| crystal | symmetry | system | theory | remark | result |
|---|---|---|---|---|---|
| Ti3Cu2In3 | P-62m, no. 189 | - | DFT (PBEsol) | - | volume 16.8 Å³/atom |
| Rb4Zn2PbSn | Amm2, no. 38 | - | vdW-DF-cx | - | hole effective mass (harmonic mean over directions) 1.091 mₑ |
| Sc5SbTe4 | I4/m, no. 87 | - | r²SCAN+rVV10 | doubtful: it includes the strain energy of another functional's geometry | E_f -1.28 eV per atom |
| LaB2 | P6/mmm, no. 191 | - | PET-OMat-S (machine-learned potential) | - | B0 142 GPa |
| TiMoC2 | R3m, no. 160 | Si dopant on a C site (Si_C) (site 2 of 2), dopant: Si, 3.85% | hybrid DFT (HSE06) | - | average DOS within approximately ±0.4 eV of the Fermi level 0.061 states/eV per atom |
| ordered Hg0.6Zn0.4Se | Cm, no. 8 | Cd dopant on a Hg site (Cd_Hg) (site 2 of 3), 1-in-9 replacement | hybrid DFT (HSE06) | doubtful: it includes the strain energy of another functional's geometry | substitution energy E_sub -0.93 eV |
| Mg3CdZn3O7 | Cm, no. 8 | neutral vacancy on the O sublattice (V_O) (site 4 of 7), 28 atoms/cell | hybrid DFT (HSE06) | - | computed largest gap near EF 2.566 eV; computed E_gap (HOMO-LUMO) 2.566 eV |
| PtAu3 | Pmmm | (110) surface, 11.6 Å film | DFT (r2SCAN) | - | work function Φ 5.37 eV |